the EI fragmentation AlCl(OH)2 + e⁻ → [OH]⁺ + AlCl(OH) + 2e⁻ (gas phase) was studied in CCSD(T)//ωB97X-D3(BJ) (remark: not checked against measurements), where its 0 K thermochemical threshold energy equals 18.45 eV.

the gas-phase dissociative ionization e⁻ + EtCOOH → CH3CH2CO⁺ + OH + 2 e⁻ (parent molecule: propionic acid) was studied in r2SCAN-D4//ωB97X-D3(BJ), where its 0 K thermochemical threshold energy equals 11.39 eV.

Within ωB97M-V//ωB97X-D3(BJ), the gas-phase DEA reaction CH2FI + e⁻ → CHFI + H⁻ (remark: not checked against measurements) is found to have a 0 K thermochemical threshold energy of 3.44 eV.

the gas-phase dissociative ionization e⁻ + TaCl5(PMe3) → TaCl4(PMe3)⁺ + Cl + 2 e⁻ was studied in B2GP-PLYP-D3(BJ)//ωB97X-D3(BJ) (remark: not checked against measurements), where its 0 K thermochemical threshold energy equals 10.14 eV.

e + AuCl(PH3) → Cl + Au(PH3)+ + 2e (dissociative ionization, gas phase) was studied in ωB97M-V//ωB97X-D3(BJ) (remark: not checked against measurements), where its 0 K thermochemical threshold energy equals 10.93 eV.

Within r2SCAN-D4//ωB97X-D3(BJ), the gas-phase dissociative ionization e⁻ + disilazane → SiH3NHSiH2⁺ + H + 2 e⁻ (remark: not checked against measurements) is found to have a 0 K thermochemical threshold energy of 10.44 eV.

Within r2SCAN-D4//ωB97X-D3(BJ), the gas-phase dissociative electron attachment e⁻ + Mo(C4H6) → Mo⁻ + 1,3-C4H6 (ligand: butadiene) (remark: not checked against measurements; a ground state's spin is unsure) is found to have a 0 K thermochemical threshold energy of 0.78 eV.

the gas-phase dissociative ionization e⁻ + LaH2(NH2) → LaH2 + NH2⁺ + 2 e⁻ was studied in r2SCAN-D4//ωB97X-D3(BJ) (remark: not checked against measurements), where its 0 K thermochemical threshold energy equals 15.05 eV.

Within PBE0-D3(BJ)//ωB97X-D3(BJ), the gas-phase dissociative electron attachment e⁻ + SiMe2(SiMe3) → SiMe(SiMe3) + CH3⁻ (remark: not checked against measurements) is found to have a 0 K thermochemical threshold energy of 3.15 eV.

Within B2GP-PLYP-D3(BJ)//ωB97X-D3(BJ), the F-loss channel forming Fe(CO)4⁻ in DEA to gaseous FeF(CO)4 (remark: not checked against measurements; spin-contaminated) is found to have a 0 K thermochemical threshold energy of 1.69 eV.

Within ωB97M-V//ωB97X-D3(BJ), the gas-phase dissociative electron attachment e⁻ + TiCl3(OEt) → TiCl3 + OEt⁻ (remark: not checked against measurements) is found to have a 0 K thermochemical threshold energy of 2.28 eV.

Within r2SCAN-D4//ωB97X-D3(BJ), the gas-phase dissociative electron attachment e⁻ + Sn(CH2SiMe3)Cl3 → Sn(CH2SiMe3)Cl2⁻ + Cl (remark: not checked against measurements) is found to have a 0 K thermochemical threshold energy of 0.63 eV.

Within PBE0-D3(BJ)//ωB97X-D3(BJ), the reaction SnHI(g) + e⁻ → SnH⁺(g) + I⁻(g) + e⁻ (remark: not checked against measurements) is found to have a 0 K thermochemical threshold energy of 7.13 eV.

Within PBE0-D3(BJ)//ωB97X-D3(BJ), the gas-phase ion-pair formation e⁻ + Cu(acac)(CO) → Cu(CO)⁺ + acac⁻ + e⁻ (acac: acetylacetonato) (remark: not checked against measurements) is found to have a 0 K thermochemical threshold energy of 8.39 eV.

the gas-phase dissociative ionization e⁻ + c-C4HF7 → c-C4F7⁺ + H + 2 e⁻ (parent molecule: heptafluorocyclobutane) was studied in ωB97M-V//ωB97X-D3(BJ), where its 0 K thermochemical threshold energy equals 14.26 eV.

the gas-phase dissociative electron attachment e⁻ + n-C3F7I → C2F5 + CF2I⁻ (parent molecule: heptafluoro-1-iodopropane) was studied in ωB97M-V//ωB97X-D3(BJ) (remark: not checked against measurements), where its 0 K thermochemical threshold energy equals 1.19 eV.

Within B2GP-PLYP-D3(BJ)//ωB97X-D3(BJ), the gas-phase DEA reaction NH2Br + e⁻ → NHBr + H⁻ (remark: not checked against measurements) is found to have a 0 K thermochemical threshold energy of 3.38 eV.

Within r2SCAN-D4//ωB97X-D3(BJ), the gas-phase dissociative ionization e⁻ + InMe(OtBu) → In(OtBu)⁺ + CH3 + 2 e⁻ (remark: not checked against measurements) is found to have a 0 K thermochemical threshold energy of 8.70 eV.

Within r2SCAN-D4//ωB97X-D3(BJ), e + SiH2FBr → Br + SiH2F+ + 2e (dissociative ionization, gas phase) (remark: not checked against measurements) is found to have a 0 K thermochemical threshold energy of 12.33 eV.

Within ωB97M-V//ωB97X-D3(BJ), e + HfOCl → Cl + HfO+ + 2e (dissociative ionization, gas phase) (remark: not checked against measurements) is found to have a 0 K thermochemical threshold energy of 12.16 eV.

Within r2SCAN-D4//ωB97X-D3(BJ), e + Ti(O)H → O + TiH+ + 2e (dissociative ionization, gas phase) (remark: not checked against measurements) is found to have a 0 K thermochemical threshold energy of 13.89 eV.

the H-loss channel forming SiH2Cl⁻ in DEA to gaseous SiH3Cl was studied in PBE0-D3(BJ)//ωB97X-D3(BJ) (remark: not checked against measurements), where its 0 K thermochemical threshold energy equals 1.94 eV.

the gas-phase ion-pair formation e⁻ + Al(iPr)Cl → Al(iPr)⁺ + Cl⁻ + e⁻ was studied in r2SCAN-D4//ωB97X-D3(BJ) (remark: not checked against measurements), where its 0 K thermochemical threshold energy equals 7.44 eV.

the gas-phase dissociative ionization e⁻ + WO2(OiPr)2 → WO(OiPr)2 + O⁺ + 2 e⁻ was studied in B2GP-PLYP-D3(BJ)//ωB97X-D3(BJ) (remark: not checked against measurements), where its 0 K thermochemical threshold energy equals 20.77 eV.